Computed values

| formula | system | functional | remark | electron affinity [eV] |
|---|---|---|---|---|
| Ga2SeS | sheet | DFT (PBEsol) | doubtful | 3.78 |